1. Ni4InSn2Sb [I4/mmm]: r²SCAN E_form 0.16 eV/atom
2. LaZr2Sn [Cmcm]: WC E_form -0.46 eV/atom
3. CaMn2NP [Cmcm]: GGA-PBEsol E_form -0.93 eV/atom
4. ScTi4Ga5 [P4/mmm]: r²SCAN (remark: doubtful: it includes the strain energy of another functional's geometry) E_form -0.53 eV/atom